a-SiO2 with a surface OH coverage of 4.1 per nm², reaction [C11H19O2]* + RuO4 → [C11H19O2]O2RuO2* at a full inhibitor layer of 2,2,6,6-tetramethyl-3,5-heptanedione (enol) (bound by Hthd + OH* → C11H19O2* + H2O; 1.4 per nm²), 1.45 nm² surface unit cell, gas-phase pressure of 10 Pa by transition-state theory on rev-vdW-DF2//r²SCAN+rVV10 (remark: not checked against measurements; one patch of a glass that a learned potential made; the product can fall back, so it assumes a further step that takes 1 s; the reference layer relaxed to a lower form; the slab has a lower form; with estimated vibrations) -> log10(net TOF / s⁻¹) at 150 °C, without competing reactions -3.3, log10(net TOF / s⁻¹) at 250 °C, without competing reactions -4.6, log10(net TOF / s⁻¹) at 350 °C, without competing reactions -5.8